Crystal & Symmetry & Method & Volume [Å³/atom] \\
\hline
CsTlSe & P4/nmm, #129 & MS-B86bl & 41 \\
SrNiCuGa & R3m, #160 & HSE03 & 20 \\